Computed values

* K₂ZnCdO₃ (#4): DFT-PBEsol E_f -1.30 eV/atom